Simulation summary

GaP (F-43m), O substituting for P at the (111) coherent twin boundary, rotation twin, q = +1 / PBEsol on rescaled r2SCAN geometries (VASP) (remark: not checked against measurements; uncertain by about 0.005 eV from the potential step across the fault) / dopant segregation energy at the site closest to the fault plane, taken from the side of the polar fault with the lower dopant energy, negative values meaning segregation is favored -0.034 eV
second transition state in the aqueous cleavage of the Si-N bond of Si(OSiH3)2(NH2)-NHSiH3 (a cluster model of silicon oxynitride) by HO2⁻ (keeping its O-O bond), 3 further explicit waters, etchant at 1 mol/L, associative path; at this point: H transfer / ωB97M-V/SMD//B3LYP-D4 / Si-N WBO (bond to leaving group) 0.50 / net atomic charge of the silicon centre from intrinsic atomic orbitals 1.76 e / IAO charge q(N) of the leaving atom -1.07 e
aqueous cleavage of the Ti-N bond of Ti(OOH)(OH)2-NHTi(OH)3 (a cluster model of titanium nitride in peroxide) by H2O2 (keeping its O-O bond), pathway with the entering group first bound to the metal, at 1 M etchant with 3 more explicit waters / ωB97M-V/SMD//B3LYP-D4 (remark: this method missed its lab check; in ωB97M-V/SMD it lies below a neighboring minimum, so is no barrier from that side; includes the metal's uptake of water; the metal may hold too few waters; forms with a further bridge, which can be much lower, were left out) / G(TS2) − G(separated reactants) for H transfer at 25 °C -0.8 kJ mol⁻¹
Nb-substituted rutile GeO2 (P42/mnm) ([Nb] = 7.5×10²⁰ cm⁻³, 2.08% of Ge sites), neutral dopants in a periodic supercell, undoped r2SCAN lattice parameters, without SOC / LAK on r2SCAN geometries (remark: not checked against measurements) / ΔE_VBM (doped minus undoped, host cores aligned) -0.010 eV / unfolded weight at the valence band edge E_v 99 % / percentage contribution of niobium to the valence band maximum (VBM) 0.0 % / VBM exchange splitting ΔE_ex (minority − majority) -0.001 eV / CBM energy of the doped crystal relative to the pristine CBM, after alignment at the host cores 0.105 eV / spectral weight P_Km(k) of the conduction band edge state 96 %
a single Ni adatom on Si(100)-(2×1), with one OH and one H on each dimer, and every OH on the same side of the row / r2SCAN+rVV10 (remark: it lies within the top layers, so is no ordinary adatom) / d(ad–Si), shortest, most stable site 2.18 Å / adsorption height at the most stable site, measured from the clean surface's topmost atom -2.39 Å / Bader partial charge at the energetically preferred site -0.61 e / unsigned Hirshfeld spin moment of the adatom in its ground-state adsorption site 0.00 μ_B
CO_ad on the RhAl(110) facet terminated by both Al and Rh and already bearing Cl adatoms at an areal density of 4.0 nm⁻², slab cell with a surface area of 1.01 nm² / r2SCAN+rVV10//rev-vdW-DF2 (remark: the same calculation in rev-vdW-DF2 missed its lab check on clean surfaces) / E_ad (negative = bound) -1.84 eV / change in adsorbate binding energy from the clean surface (positive = weakened, negative = strengthened) 0.22 eV
Si-terminated bare CoSi2(111) surface (outermost trilayer Si-Co-Si), surface Co atom (bonded to 5 Si, and to O of the adsorbate; 0.5 Å below the adsorbate-free surface's top heavy atom) beside reacted RuO4 (split into O3Ru (on Co and Si) and O (on Co and Si)), θ = 0.91 nm⁻² / RPBE ΔSCF on r2SCAN+rVV10 geometries (remark: its lab check passed, but had no case like this; its calibration, in a metal, may not carry over; other products may be lower) / Co 2p3/2 binding energy (referenced to the Fermi level, calibrated to one measured line) 778.24 eV
baddeleyite-type HfO2, substitutional F impurity at the O site complexed with a substitutional La impurity at the Hf site (F(O)–La(Hf)), charge -1, spin 1/2, on the O site with 3 Hf at a mean 2.08 Å, about C1 symmetry, nucleus: Hf with 7 O at 2.04 to 2.25 Å, 5.62 Å from the atom with the most spin / PBEsol on HSE06 geometries (remark: hardly checked against measurements for such a metal; this charge is never the stable one; the orbital term is left out, and may be large; the isotropic part lacks core polarization) / Hf-177 isotropic HFCC 17.6 MHz / ¹⁷⁷Hf anisotropic hyperfine parameter b (A∥ = a + 2b) -0.53 MHz
gaseous Mo((CH3)3CNH)I3 / PBE0-D3(BJ)//ωB97X-D3(BJ) (remark: the singlet is spin-contaminated, so the true gap may be twice this) / singlet–triplet energy difference (singlet minus triplet) 31.3 kJ mol⁻¹
aqueous cleavage of the Si-O bond of Si(OSi(OH)3)(OH)2-OSi(OH)3 (a cluster model of SiO2) by water (helped by H3PO4), 3 extra explicit H2O, [etchant] = 1 M, associative alternative to the lowest pathway found / LC-ωPBE-D3(BJ)/SMD//B3LYP-D4 (remark: this method missed its lab check) / effective activation Gibbs energy at 25 °C (maximum rise above the lowest preceding minimum, reactants included) 77.8 kJ mol⁻¹
4H-SiC(0001) slab with one H adsorbed on every first-layer Si atom, band of the skeletal bend at N bonded to two C and Hf (mixed with the skeletal bend at Hf bonded to three N and Si; torsion of CH3 bonded to N; 2 modes per cell) at the reacting site after the step Si-H* + Hf(NMe2)4 → Si-Hf(NMe2)3* + HNMe2, 1.0 nm² per periodic cell / GGA-PBEsol (remark: the product may have lower forms; less sure, as it couples to atoms that were held) / ω_harm (intensity-weighted mean) 285 cm^-1
OH adsorbed on bare α-Al2O3(1-102), coverage 0.82 per nm², intact / RPBE-D3//r2SCAN+rVV10 (remark: not checked against measurements; the gap nearly closes, so it's sensitive to the cell and method) / energy of adsorption, negative when adsorption is favorable -1.74 eV
ZnSe (F-43m) with Cl on 6.25% of the Se sites (1.4×10²¹ cm⁻³), periodic array of neutral dopants, at the undoped r2SCAN lattice, no spin-orbit coupling / HSE06 on r2SCAN geometries (remark: this method missed its lab check) / band-filling shift of the absorption edge for as many electrons in the rigid bands of the dopant-free host 1.554 eV / optical effective mass of the undoped host in the rigid-band approximation at the same electron concentration 0.396 m_0 / unscreened Drude plasma frequency of the pure host with equivalent rigid-band electron doping 2.19 eV
AlN(0001) with 75% F coverage relative to the top-layer Al sites, Si atom (bonded to 3 C and N) of intact adsorbed SiMe3(NMe2), θ = 1.00 nm⁻² / r2SCAN+rVV10 (remark: the slab has an unscreened polarization field; a bond of the surface opens) / smallest bond length d(Si–C) 1.85 Å / longest Si–C bond 1.88 Å / d_Si-N 1.91 Å / height above the topmost non-hydrogen atom of the adsorbate-free surface 1.5 Å
clean NiAl(110) slab, C atom (in a molecule with no bond to the surface; bonded to 3 H and N; C-N 1.45 Å; one of 2 alike) of intact adsorbed Ta(NMe2)5, θ = 1.08 nm⁻² / r2SCAN on r2SCAN+rVV10 geometries / C Bader charge (ground state) 0.38 e
reaction of Sn(CH3)2I2 with HI to form Sn(CH3)I3 and CH4 in the gas phase / CCSD(T)//ωB97X-D3(BJ) / ΔH_r(T = 298 K) -112.5 kJ mol⁻¹